We ran rVV10 on Pt5S2Se8 (P1) and found that its electronic density of states near the Fermi level (within about 0.4 eV) is 0.229 states/eV per atom.
When an ultrathin sheet of WV2MoO10 (P-4) (1-layer) is calculated with PBE+D3(BJ), the IP is 5.74 eV.
When a neutral vacancy on the S sublattice (site 1 of 3) in Sn2S3Te (P3m1) (24-atom supercell, referenced to the pure elements) is calculated with PBE+D3(BJ), the E_f is 1.81 eV.
We ran GGA-PBEsol on YInSc5N7 (Cm) and found that its atomic volume is 11.8 Å^3/atom.
When a neutral vacancy on the Y sublattice (site 3 of 3) in Y3GaAlN5 (Cm) (30-atom supercell, referenced to the pure elements) is calculated with PW91 (remark: doubtful: it includes the strain energy of another functional's geometry), the E_f is 7.45 eV.
We ran GGA-PBEsol on the LiAlS2(11-20) surface (R3m) (thickness t = 9.4 Å) and found that its electron affinity (EA) is 3.96 eV.
We ran GGA-PBE on the (010) surface of Ir3Pt (Pmmn) (5.8 Å film) and found that its work function Φ is 5.57 eV.
We ran PBE+D3(BJ) on Pb3SnO4 (Pm) and found that its formation energy is -1.18 eV per atom.
We ran GGA-PBEsol on the (11-20) surface of NaNCO (R3m) (6.9 Å film) and found that its IP is 6.26 eV.
We ran PBEsol+D3 on an ultrathin sheet of CdI2-type SnSe2 (1-layer) and found that its IP is 5.94 eV.
When a Sn-on-Sb substitution (site 1 of 3) in BiSb3Se4Te2 (P1) (1 of 9 replaced) is calculated with PBE+D3(BJ), the a-axis lattice constant is 4.120 Å, the lattice constant b is 7.168 Å, the c lattice constant is 9.914 Å, the average nearest-neighbor distance at the 3-coordinate dopant site is 2.821 Å and the volume change per atom is -0.620 %.
When a Ta-on-Hf substitution (site 2 of 3) in Hf5Zr (P-6m2) (1 of 20 replaced) is calculated with GGA-PBE (remark: doubtful: it includes the strain energy of another functional's geometry), the substitution energy E_sub is 0.47 eV.
When the K2PtC2(11-20) surface (P-3m1) (thickness t = 10.2 Å) is calculated with r²SCAN, the nearest-neighbor distance averaged over all atoms is 2.033 Å, the separation of the film's two opposite outermost atomic planes is 7.750 Å and the smallest interatomic separation is 1.269 Å.
When MgY2GeSb (Pmc21) is calculated with PET-MAD-S 1.6 (machine-learned potential), the Hill-averaged shear modulus G_H is 22.40 GPa, the Young's modulus E in the Hill approximation is 57.99 GPa, the ω_max(Γ) of the simulation cell is 228.2 cm⁻¹ and the enthalpy of mixing ΔH_mix from the P4/mbm end members MgY2Ge2 and MgY2Sb2 is 42.15 meV atom⁻¹.
We ran PBE0@PBE on an ultrathin sheet of H2CdO2 and found that its electron affinity (EA) is 1.49 eV.
When the L12 PtFe3(111) surface (thickness t = 6.5 Å) is calculated with GGA-PBE, the electronic density of states near the Fermi level (within about 0.2 eV) is 1.323 states/eV per atom, the spin polarization ratio near the Fermi energy is -74.01 % and the largest local magnetic moment (spin contribution) is 2.886 Bohr magnetons.
We ran GGA-PBEsol on a Co-on-Cu substitution in PtCuAl3 (P3m1) (1 of 6 replaced) and found that its substitution energy E_sub is -1.08 eV.
We ran PBEsol+D3 on the BaNCSCl(010) surface (P21/m) (thickness t = 4.6 Å) and found that its IP is 6.45 eV.
We ran r²SCAN on the MnP-type NiSi(001) surface (Pnma) (thickness t = 11.3 Å) and found that its work function Φ is 4.50 eV. Experiment gives NiSi (Pnma) a work function of 4.82 eV.
When As substituting for Si (next to 2 Co, 2 Ni and 6 Si) in CoNi3Si8 (Pmmm) (6.25% As) is calculated with BLYP, the electronic density of states near the Fermi level (within about 0.4 eV) is 0.230 states/eV per atom.
We ran HSE06+D3(BJ) on the zinc-blende InSb(110) surface (F-43m) (thickness t = 4.6 Å) and found that its electron affinity (EA) is 3.42 eV. Experiment gives it an electron affinity of 4.59 eV (single crystal, (110) face, photoelectric threshold minus gap).
When the (110) surface of CaCl2 (Fm-3m) (7.0 Å film) is calculated with rev-vdW-DF2, the electron affinity (EA) is 2.10 eV.
We ran PBE+D3(BJ) on an ultrathin sheet of In2SeS (P3m1) (N = 3 layers) (remark: doubtful) and found that its electron affinity (EA) is 4.85 eV.
We ran r²SCAN on MoW3O12 (Im-3m) (remark: doubtful) and found that its CBM effective mass is 0.25 mₑ.
We ran PET-MAD-S 1.6 (machine-learned potential) on the KRbAu2(110) surface (Fm-3m) (thickness t = 14.5 Å) and found that its surface energy is 0.24 J m⁻².
When the Ti3CN2(001) surface (Immm) (thickness t = 9.0 Å) is calculated with GGA-PBE, the electronic density of states near the Fermi level (within about 0.2 eV) is 0.481 states/eV per atom.
When a Sn-on-Sb substitution in Al3InSb4 (P-43m) (1 of 16 replaced) is calculated with MACE-MPA-0 (machine-learned potential), the substitution energy E_sub is 0.64 eV.
We ran MACE-MPA-0 (machine-learned potential) on Cd substituting for Lu in LuF3 (P-3m1) (under +1.2% of biaxial strain in the (0001) plane, 1 in 9) and found that its substitution energy E_sub is 8.95 eV.
When the columbite-type SnO2(100) surface (thickness t = 9.6 Å) is calculated with MACE-MPA-0 (machine-learned potential), the surface energy is 1.58 J m⁻².
When the (001) surface of RuNiSi2 (P21) (9.1 Å film) is calculated with PET-OMat-S (machine-learned potential), the surface energy is 1.81 J m⁻².
We ran PET-OMAD-S (machine-learned potential) on the HfTiO4(100) surface (C2/m) (thickness t = 5.0 Å) and found that its surface energy is 1.10 J m⁻².
When the B1 HfN(001) surface (thickness t = 13.6 Å) is calculated with GGA-PBE, the electronic density of states near the Fermi level (within about 0.2 eV) is 0.289 states/eV per atom.